* CoRe2Sn3 (space group Cmmm): LDA average DOS within approximately ±0.4 eV of the Fermi level 0.966 states/eV per atom
* Se4TaTe4W3 (space group Pmm2): LDA average DOS within approximately ±0.4 eV of the Fermi level 0.297 states/eV per atom
* Zn3CoN (space group P4/mmm): r2SCAN average DOS within approximately ±0.4 eV of the Fermi level 0.333 states/eV per atom, near-E_F spin polarization -22.00 %, ω_max(Γ) of the simulation cell 730.9 cm⁻¹, largest local magnetic moment (spin contribution) 0.884 Bohr magnetons
* GeP2 (space group Pa-3): PBEsol average DOS within approximately ±0.4 eV of the Fermi level 0.251 states/eV per atom
* Ca4Zn2Ni3Ru (space group Cm): LDA average DOS within approximately ±0.4 eV of the Fermi level 0.632 states/eV per atom
* CoGe4Ni (space group Cmmm): PBEsol average DOS within approximately ±0.4 eV of the Fermi level 0.406 states/eV per atom, ω_max(Γ) of the simulation cell 322.4 cm⁻¹
* SiY (space group P2_1/m): GAM average DOS within approximately ±0.4 eV of the Fermi level 0.517 states/eV per atom
* FeIr3 (space group P6_3/mmc): r2SCAN (remark: not the ground state) average DOS within approximately ±0.4 eV of the Fermi level 0.903 states/eV per atom, near-E_F spin polarization 40.30 %, ω_max(Γ) of the simulation cell 224.4 cm⁻¹, largest local magnetic moment (spin contribution) 3.163 Bohr magnetons
* TaNbPd4 (space group C2/m): r2SCAN average DOS within approximately ±0.4 eV of the Fermi level 0.595 states/eV per atom, ω_max(Γ) of the simulation cell 212.4 cm⁻¹, formation energy referenced to the Immm phases of TaPd2 and NbPd2 1.360 meV/atom
* ZrGaAl2 (space group Fmmm): MS2 average DOS within approximately ±0.4 eV of the Fermi level 0.331 states/eV per atom
* Ag3In3Ti2Zn3Zr (space group Cmm2): r2SCAN average DOS within approximately ±0.4 eV of the Fermi level 0.507 states/eV per atom, G_Hill 41.20 GPa, E_Hill 108.8 GPa, ω_max(Γ) of the simulation cell 232.4 cm⁻¹, formation energy referenced to the P4mm phases of TiAgZnIn and ZrAgZnIn 3.421 meV/atom, polycrystalline Poisson's ratio ν (Hill average) 0.320
* Hf2Nb7 (space group C2/m): LDA average DOS within approximately ±0.4 eV of the Fermi level 1.407 states/eV per atom
* Al4MoNb7 (space group I4/mmm): LDA average DOS within approximately ±0.4 eV of the Fermi level 0.803 states/eV per atom
* NbPtSe8Sn2 (space group P2/m): HSE06+D3(BJ) average DOS within approximately ±0.4 eV of the Fermi level 0.228 states/eV per atom
* GaInSb2 (space group P4/nmm): LDA average DOS within approximately ±0.4 eV of the Fermi level 0.399 states/eV per atom
* PdNb2S4TeSe (space group Cm): MGGAC average DOS within approximately ±0.4 eV of the Fermi level 0.147 states/eV per atom